Computed values

We ran DFT (PBE) on trigonal Si3GeSn2 (space group P3m1, No. 156) and found that its lowest zone-center optical phonon frequency (negative if imaginary) is 49.55 cm-1.